{"formula": "surface step CH3N(CH)CH3* + O* → CH3N(C)CH3* + OH* on the (0001) face of ruthenium", "xc": "RPBE//rev-vdW-DF2", "remark": "not checked against measurements", "reaction energy (each species adsorbed separately) [eV]": -0.03}
{"formula": "bond scission of adsorbed (CH3)3CNH that gives (CH3)3CN* and H* on molybdenum (110)", "xc": "rev-vdW-DF2", "remark": "not checked against measurements", "reaction energy (each species adsorbed separately) [eV]": -1.12}
{"formula": "SiFCH3(ads) → CH3(ads) + SiF(ads) on NiSi2(111) with Si termination", "xc": "r2SCAN+rVV10//rev-vdW-DF2", "remark": "not checked against measurements", "reaction energy (each species adsorbed separately) [eV]": -0.14}
{"formula": "surface reaction MoNF4(ads) + H(ads) → MoNF3(ads) + HF(ads) on Mo/N-terminated β-Mo2N(001)", "xc": "optB88-vdW//rev-vdW-DF2", "remark": "this method puts whole depositions too far uphill", "reaction energy (each species adsorbed separately) [eV]": 0.86}
{"formula": "dissociation of adsorbed cyclo[CCCH2CHCCHCH2CH] into cyclo[CCCH2CHCCCH2CH]* and H* on Ir(111)", "xc": "optB88-vdW//rev-vdW-DF2", "remark": "not checked against measurements", "reaction energy (each species adsorbed separately) [eV]": -0.05}
{"formula": "Si(100)-(2×1) surface with every surface dimer terminated by one F per atom", "case": "etch step (*Si)SiF3 + F2(g) → *SiF + SiF4(g) (F2 breaking the last Si-Si back bond; once the site has reacted with 2 F2; Ge in place of one of the site's Si neighbours), 1.18 nm² cell", "xc": "rev-vdW-DF2//r2SCAN+rVV10", "remark": "not checked against measurements", "reaction energy (from the separated reactants to the separated products) [eV]": -7.31}
{"formula": "H* + MoO(OH)* → H2O* + MoO* on Si-terminated tetragonal MoSi2(112)", "xc": "rev-vdW-DF2", "remark": "this method puts whole depositions too far uphill", "reaction energy (each species adsorbed separately) [eV]": 1.13}
{"formula": "the reaction Ti(C6H6)* → Ti(cyclo[CCHCHCHCHCH])* + H* on Al-terminated Al3Ti(110)", "xc": "RPBE//rev-vdW-DF2", "remark": "this method puts whole depositions too far uphill", "reaction energy (each species adsorbed separately) [eV]": 0.98}
{"formula": "Ta(CH3)* → Ta(CH2)* + H* on the Si-terminated TaSi2(10-12) surface", "xc": "optB88-vdW//rev-vdW-DF2", "remark": "this method puts whole depositions too far uphill", "reaction energy (each species adsorbed separately) [eV]": 0.31}
{"formula": "bare Pt(111) surface", "case": "reaction pyridine → C5H4N* + H* (by C-H scission), 1.07 nm² cell", "xc": "r2SCAN+rVV10", "remark": "not checked against measurements; its electronic state is in doubt", "reaction energy (from the separated reactants to the adsorbed products) [eV]": -2.01}
{"formula": "CH2CH* → CH2* + CH* on Ni(111)", "xc": "rev-vdW-DF2", "remark": "not checked against measurements", "reaction energy (each species adsorbed separately) [eV]": 0.02}
{"formula": "the reaction P2* → 2 P* on Ru/Si-terminated CsCl-type RuSi(110)", "xc": "r2SCAN+rVV10//rev-vdW-DF2", "remark": "not checked against measurements", "reaction energy (each species adsorbed separately) [eV]": 0.07}
{"formula": "bare W(110) surface", "case": "reaction MoOCl4 → MoOCl3* + Cl* at a full inhibitor layer of butanal (bound by butanal → C4H7O* + ½ H2; 4.0 per nm²), less one molecule per cell,, 1.48 nm² cell", "xc": "rev-vdW-DF2//r2SCAN+rVV10", "remark": "not checked against measurements; the inhibitors move aside, over an unknown barrier", "reaction energy (from the separated reactants to the adsorbed products) [eV]": -3.38}
{"formula": "biaxially strained (+1.5%) clean Si(001)-(2×1)", "case": "reaction Ga (second layer) + Si (top layer) → Ga (top layer) + Si (second layer) (direct exchange between the top two layers; the two bonded atoms swap places directly, with no adatom or vacancy to help), 2.44 nm² cell", "xc": "rev-vdW-DF2//r2SCAN+rVV10", "remark": "not checked against measurements; a bare dimer is flat rather than buckled in some state; on this stretched face a flat dimer may be lower", "reaction energy [eV]": -0.40, "reaction energy (to the product, at the best site found) [eV]": -0.52}
{"formula": "Si0.5Ge0.5(100) 2×1 with a single Cl bonded to each dimer atom", "case": "etch step (*Ge)(*Si)SiCl2 + Cl(g) → (*Si)SiCl3 + *Ge• (Cl• breaking the Si-Ge back bond, from the Si side; once the site has reacted with 1 Cl2), 1.22 nm² cell", "xc": "RPBE//r2SCAN+rVV10", "remark": "not checked against measurements; includes the strain of a crowded layer; its electronic state is in doubt; one random arrangement of the alloy; without the halogen atom's spin-orbit coupling", "reaction energy (from the separated reactants to the product) [eV]": -1.64}
{"formula": "reaction CH2C(CH2)NC(CH3)NCCH2* → CH3C(N)NC(CH2)CH2* + CH2C* on Ni-terminated δ-Ni2Si(100) (axes b < a < c)", "xc": "r2SCAN+rVV10//rev-vdW-DF2", "remark": "not checked against measurements", "reaction energy (each species adsorbed separately) [eV]": -0.12}